RPBE on rescaled r²SCAN geometries predicts that Cl at a vacancy trap on the Ta sublattice of TaSi<sub>2</sub> (P6<sub>2</sub>22, No. 180) (remark: not checked against measurements) has a log10 of the vacancy-to-host-atom ratio at which half of the chlorine is trapped at 100 °C of -53.8, a log10 of the vacancy-to-host-atom ratio at which half of the chlorine is trapped at 400 °C of -30.1 and a log10 of the vacancy-to-host-atom ratio at which half of the chlorine is trapped at 800 °C of -19.1.